Q: What does r²SCAN-D4//ωB97X-D3(BJ) give for the pre-reaction complex of the gas-phase protolysis TaH2F3 + H2 → TaH3F2 + HF (spin singlet) (remark: not checked against measurements)?
A: The H_rel (298 K, separated reactants as zero) is -28.6 kJ mol⁻¹.

Q: What does RPBE on rescaled r²SCAN geometries give for migration of the F interstitial in titanium tantalum nitride (TiTaN2) (#141) (remark: not checked against measurements; the real crystal is probably full of vacancies, unlike this ideal one)?
A: The migration energy E_m within the (001) plane excluding ZPE is 0.90 eV and the ZPE-corrected (001) in-plane migration barrier (ZPE from r2SCAN) is 0.89 eV.

Task: estimate the r2SCAN result for an In atom (bonded to 6 O; 2.64 Å from the defect) at an O vacancy holding two H (charge +2; as one H on metal and a hydroxyl; the missing O was bonded to 1 In, 1 Ga and 1 Zn; nearest metals Zn at 1.9 Å, Ga at 2.1 Å, In at 2.9 Å, Ga at 3.3 Å and Ga at 3.3 Å) in amorphous mixed oxide of indium, gallium and zinc in the atomic proportions 1:2:1 (remark: such values missed their lab check, which had only other elements; a learned potential made the glass).
Answer: ¹¹⁵In nuclear quadrupole coupling constant (C_Q) 207 MHz and η (EFG) 0.86

Task: estimate the r²SCAN+rVV10 result for the etch step CH2F2(g) → CH2F (on 1 O) + F (on 1 Ge) (CH2F2 breaking its C-F bond) on bare GeO2 rutile (110) (in-plane cell area of 1.07 nm²) (remark: sensitive to the slab's thickness; charges from the smooth valence density).
Answer: total Bader charge of the gas-derived atoms at the transition state 0.01 e and Bader charge summed over all atoms from the incoming gas in the adsorbed-product configuration -0.10 e